Calculated properties

| Compound | Functional | Valence offset (film less substrate) [eV] | Conduction offset (film less substrate) [eV] |
|---|---|---|---|
| Fm-3m KF(100) on Pm-3m SrZrO3(100) | r²SCAN+rVV10 with HSE06 band edges | -4.35 | -0.803 |